cubic AlMo₃ in Pm3̄n, Cᵢ, ground-state configuration, C adjacent to 4 Mo and 2 Al, for CH₄ reacting to give dissolved C and free H₂ by r²SCAN (remark: not checked against measurements) -> solution energy without ZPE correction 3.92 eV, dissolution energy including zero-point vibrational energy 3.35 eV
cubic purple plague in Fm3̄m, Co_{Al} by optB86b-vdW on r2SCAN geometries (remark: not checked against measurements) -> solution energy of Co relative to bulk Co and bulk Al 1.72 eV